Simulation summary

crystal & theory & shortest interfacial Al–Ti bond, adsorbate Al to surface Ti [Å] & minimum Al(ads)-Al(surf) bond distance [Å] & shortest interfacial O–Al bond, adsorbate O to surface Al [Å] & C–C bond distance in the adsorbate [Å] & d(Al–O) in the adsorbate [Å] & d(C–O) in the adsorbate [Å] \\
\hline
Al(CH$_3$CH(CH$_3$)O)I* on Al-terminated Al$_3$Ti(110) & rev-vdW-DF2 & 2.60 & 2.78 & 1.92 & 1.52 & 1.85 & 1.47 \\